{"formula": "Pt2SiGe", "sg": "Pmc21", "xc": "AM05", "remark": "doubtful: it includes the strain energy of another functional's geometry", "ΔE_mix vs. Pnma PtSi and Pnma PtGe [meV per atom]": 16.43}